Calculated properties

Formula; System; Functional; Remark; Length of the new C-Si bond in the product [Å]
am-SiO₂ with 4.1 F per nm² of surface; ligand transfer F* + Ga(CH3)3 → CH3* + GaF(CH3)2, which hands CH3 to a top Si atom (originally bonded to 3 O and 1 F), periodic surface cell, 1.45 nm² in area; r2SCAN+rVV10; "one patch of a glass that a learned potential made; the surface is metastable, as it has a lower form"; 1.83